Computed values

Crystal	Space group	Case	Theory	Remark	Result	observed
KAuCl4	P21/c	Mg substituting for Au (site 1 of 2), 1 in 4	DSH	doubtful	calculated largest energy gap near the Fermi level 4.075 eV	-
zinc orthosilicate-V	Imma	-	PBEsol+D3(BJ)	-	calculated largest energy gap near the Fermi level 2.477 eV; calculated HOMO-LUMO energy gap ΔEHL 2.477 eV	Zn2SiO4 (willemite, R-3): band gap 5.4 eV